Simulation summary

Crystal, Symmetry, System, Method, Electronic DOS in a window of about ±0.4 eV centered on the Fermi energy [states/eV per atom]
CaCu2Al2, I4/mmm, "Ga substituting for Al, 1 in 10", r2SCAN meta-GGA, 0.460
B11 TiCu, -, -, r2SCAN meta-GGA, 0.566
Rh2AgSi, P4/mmm, "Ga substituting for Si, 1 in 8", r2SCAN meta-GGA, 0.472
LaIrAl₆ intermetallic, #123, "Alᵢ⁰ center, 32-atom host supercell", r2SCAN meta-GGA, 0.304
D0c Pt₃Al, -, "vanadium-for-Al substitution, sublattice concentration 1/8", DFT (PBEsol), 0.549
Mg₃Y₃PdGa₂ intermetallic, #157, -, AM05, 0.737
TaCoNiSi₃ (tantalum cobalt nickel silicide), #160, "In_Si center (next to 3 Co and 1 Ni), sublattice concentration 1/12", DFT (PBEsol), 0.248
La₂Pd₅Ge₂ (lanthanum palladium germanide), #123, -, HSEsol, 0.376